Computed values

amorphous InGaZnO4, Zn atom (bonded to 4 O; 2.52 Å from the defect) at interstitial H (charge -1; as H on metal; nearest metals Zn at 1.6 Å, In at 2.0 Å, Zn at 2.5 Å, Zn at 2.5 Å and Ga at 3.0 Å)
functional: r²SCAN
remark: not checked against measurements; a learned potential made the glass; usually not the lowest form at this charge; without the cell's charged background, about 0.2 eV higher per unit of positive charge; with the core hole its sign may differ
initial-state Zn 1s binding-energy shift (relative to its element's mean in the defect-free film): -0.63 eV
initial-state Zn 1s binding-energy shift (relative to the same atom without the defect): -0.40 eV

amorphous InGaZnO_x (In/Ga/Zn molar ratio 3/1/1), Zn atom (bonded to 4 O; 4.00 Å from the defect) at interstitial H (charge -1; as H on metal; nearest metals Zn at 1.7 Å, In at 1.9 Å, Zn at 2.3 Å, In at 2.7 Å and In at 3.3 Å)
functional: r²SCAN
remark: not checked against measurements; a learned potential made the glass; usually not the lowest form at this charge; includes a lasting rearrangement of the glass; without the cell's charged background, about 0.2 eV higher per unit of positive charge; with the core hole its sign may differ
initial-state Zn 1s binding-energy shift (relative to its element's mean in the defect-free film): -0.28 eV
initial-state Zn 1s binding-energy shift (relative to the same atom without the defect): -0.14 eV

amorphous Ga-Zn oxide (Ga:Zn = 1:2), Zn atom (bonded to 4 O; 3.39 Å from the defect) at an O vacancy holding one H (charge +1; as H on metal; the missing O was bonded to 2 Ga and 1 Zn; nearest metals Ga at 1.7 Å, Zn at 2.9 Å, Ga at 3.0 Å, Zn at 3.4 Å and Zn at 3.4 Å)
functional: r²SCAN
remark: not checked against measurements; a learned potential made the glass; without the cell's charged background, about 0.2 eV higher per unit of positive charge; with the core hole its sign may differ
initial-state Zn 1s binding-energy shift (relative to its element's mean in the defect-free film): 0.69 eV
initial-state Zn 1s binding-energy shift (relative to the same atom without the defect): -0.01 eV

amorphous Ga-Zn mixed oxide with a molar Ga-to-Zn ratio of 1:5, Zn atom (bonded to 4 O; 3.81 Å from the defect) at an O vacancy holding one H (charge +1; as H on metal; the missing O was bonded to 4 Zn; nearest metals Zn at 1.8 Å, Zn at 1.9 Å, Zn at 1.9 Å, Zn at 2.7 Å and Ga at 3.8 Å)
functional: r²SCAN
remark: not checked against measurements; a learned potential made the glass; without the cell's charged background, about 0.2 eV higher per unit of positive charge; with the core hole its sign may differ
initial-state Zn 1s binding-energy shift (relative to its element's mean in the defect-free film): 0.31 eV
initial-state Zn 1s binding-energy shift (relative to the same atom without the defect): 0.03 eV

amorphous In-Zn oxide (In:Zn = 1:1), Zn atom (neighbours O at 1.93, 1.97 and 2.20 Å; H at 1.59 Å; nearest metal Zn at 2.78 Å; 1.59 Å from the defect) at an O vacancy holding one H (charge -1; as H on metal; the missing O was bonded to 2 In and 1 Zn; nearest metals In at 1.6 Å, In at 1.8 Å, Zn at 2.3 Å, In at 3.2 Å and In at 3.3 Å)
functional: r²SCAN
remark: not checked against measurements; a learned potential made the glass; the structure isn't a minimum in HSE06; it may ionize in a larger cell; metals trap two of the electrons, and in HSE06 such forms are almost never as stable as charge +1; without the cell's charged background, about 0.2 eV higher per unit of positive charge; with the core hole its sign may differ
initial-state Zn 1s binding-energy shift (relative to its element's mean in the defect-free film): 0.86 eV
initial-state Zn 1s binding-energy shift (relative to the same atom without the defect): 0.76 eV

amorphous InGaZnO_x (In/Ga/Zn molar ratio 4/2/3), Zn atom (bonded to 5 O; 3.22 Å from the defect) at interstitial H (charge -1; as H on metal; nearest metals In at 1.9 Å, In at 1.9 Å, Ga at 2.8 Å, Ga at 2.9 Å and In at 3.2 Å)
functional: r²SCAN
remark: not checked against measurements; a learned potential made the glass; usually not the lowest form at this charge; without the cell's charged background, about 0.2 eV higher per unit of positive charge; with the core hole its sign may differ
initial-state Zn 1s binding-energy shift (relative to its element's mean in the defect-free film): -0.90 eV
initial-state Zn 1s binding-energy shift (relative to the same atom without the defect): -0.04 eV

amorphous InGaZnO_x (In/Ga/Zn molar ratio 2/1/2), Zn atom (bonded to 4 O; 2.69 Å from the defect) at an O vacancy holding two H (charge +2; as one H on metal and a hydroxyl; the missing O was bonded to 2 In and 2 Zn; nearest metals In at 2.2 Å, In at 2.6 Å, Zn at 2.7 Å, Zn at 3.0 Å and In at 3.8 Å)
functional: r²SCAN
remark: not checked against measurements; a learned potential made the glass; the structure isn't a minimum in HSE06; without the cell's charged background, about 0.2 eV higher per unit of positive charge; with the core hole its sign may differ
initial-state Zn 1s binding-energy shift (relative to its element's mean in the defect-free film): 0.51 eV
initial-state Zn 1s binding-energy shift (relative to the same atom without the defect): 0.46 eV

amorphous In-Zn mixed oxide with a molar In-to-Zn ratio of 1:5, Zn atom (bonded to 3 O; to 4 O without the defect; 1.85 Å from the defect) at an O vacancy (charge 0; the missing O was bonded to 4 Zn; nearest metals Zn at 1.5 Å, Zn at 1.8 Å, Zn at 2.0 Å, Zn at 2.4 Å and Zn at 3.2 Å)
functional: r²SCAN
remark: not checked against measurements; a learned potential made the glass; with the core hole its sign may differ
initial-state Zn 1s binding-energy shift (relative to its element's mean in the defect-free film): 0.54 eV
initial-state Zn 1s binding-energy shift (relative to the same atom without the defect): 0.79 eV

amorphous InGaZnO_x (In/Ga/Zn molar ratio 5/1/6), Zn atom (bonded to 4 O; 3.33 Å from the defect) at an O vacancy (charge 0; the missing O was bonded to 3 In; nearest metals In at 1.3 Å, In at 2.2 Å, In at 3.0 Å, Zn at 3.3 Å and In at 3.3 Å)
functional: r²SCAN
remark: not checked against measurements; a learned potential made the glass; includes a lasting rearrangement of the glass; with the core hole its sign may differ
initial-state Zn 1s binding-energy shift (relative to its element's mean in the defect-free film): 0.17 eV
initial-state Zn 1s binding-energy shift (relative to the same atom without the defect): 0.00 eV

amorphous In-Zn mixed oxide with a molar In-to-Zn ratio of 1:3, Zn atom (bonded to 4 O; to 5 O without the defect; 2.39 Å from the defect) at an O vacancy holding one H (charge -1; as H on metal; the missing O was bonded to 2 In and 2 Zn; nearest metals Zn at 1.8 Å, In at 2.0 Å, In at 2.3 Å, Zn at 2.4 Å and Zn at 3.3 Å)
functional: r²SCAN
remark: not checked against measurements; a learned potential made the glass; it may ionize in a larger cell; metals trap two of the electrons, and in HSE06 such forms are almost never as stable as charge +1; without the cell's charged background, about 0.2 eV higher per unit of positive charge; with the core hole its sign may differ
initial-state Zn 1s binding-energy shift (relative to its element's mean in the defect-free film): 0.19 eV
initial-state Zn 1s binding-energy shift (relative to the same atom without the defect): 0.48 eV

amorphous In-Ga-Zn oxide (In:Ga:Zn = 2:2:1), Zn atom (bonded to 4 O; to 5 O without the defect; 3.96 Å from the defect) at interstitial H (charge -1; as a hydroxyl; nearest metals Ga at 2.3 Å, In at 2.6 Å, In at 2.7 Å, Ga at 2.7 Å and In at 2.9 Å)
functional: r²SCAN
remark: not checked against measurements; a learned potential made the glass; the structure isn't a minimum in HSE06; metals trap two of the electrons, and in HSE06 such forms are almost never as stable as charge +1; without the cell's charged background, about 0.2 eV higher per unit of positive charge; with the core hole its sign may differ
initial-state Zn 1s binding-energy shift (relative to its element's mean in the defect-free film): 0.07 eV
initial-state Zn 1s binding-energy shift (relative to the same atom without the defect): 0.14 eV

amorphous InGaZnO_x (In/Ga/Zn molar ratio 1/3/6), Zn atom (neighbours O at 1.83, 1.85 and 1.91 Å; nearest metal Zn at 3.07 Å; 2.56 Å from the defect) at an O vacancy (charge +2; the missing O was bonded to 1 Ga and 3 Zn; nearest metals Zn at 2.2 Å, Ga at 2.5 Å, Zn at 2.6 Å, Zn at 2.7 Å and Zn at 3.4 Å)
functional: r²SCAN
remark: not checked against measurements; a learned potential made the glass; without the cell's charged background, about 0.2 eV higher per unit of positive charge; with the core hole its sign may differ
initial-state Zn 1s binding-energy shift (relative to its element's mean in the defect-free film): 0.82 eV
initial-state Zn 1s binding-energy shift (relative to the same atom without the defect): 1.04 eV